Calculated properties

A surface Ni atom (bonded to 6 Al and 3 Ni, and to W of the adsorbate; 0.3 Å below the adsorbate-free surface's top heavy atom) beside intact adsorbed WF6 on clean NiAl(110) surface (1.08 nm⁻² coverage) was studied in r2SCAN ΔSCF on r2SCAN+rVV10 geometries (remark: its lab check passed, but had no case like this; partly dissociated, with a bond stretched by over 18%; may be in another magnetic state; at best metastable, as a reacted form is lower), where its core-level Ni 2p3/2 binding energy (from the Fermi level, calibrated to one measured line) equals 853.02 eV, its core-level Ni 2p3/2 binding-energy shift (relative to the substrate's own line) equals 0.15 eV, its initial-state part of the Ni 2p3/2 shift (relative to the substrate's own line) equals 0.46 eV and its final-state (screening) part of the Ni 2p3/2 shift (relative to the substrate's own line) equals -0.31 eV.
A surface Ni atom (bonded to 4 Si, and to Cl of the adsorbate; 0.2 Å above the adsorbate-free surface's top heavy atom; one of 2 alike) beside intact adsorbed SiCl4 on clean NiSi(010) surface (indexed in Pnma with b as the shortest axis) (0.89 nm⁻² coverage) was studied in RPBE ΔSCF on r2SCAN+rVV10 geometries (remark: its lab check passed, but had no case like this; the thin slab distorts; the surface is metastable, as it has a lower form; its calibration, in a metal, may not carry over; at best metastable, as a reacted form is lower), where its core-level Ni 2p3/2 binding energy (from the Fermi level, calibrated to one measured line) equals 852.83 eV.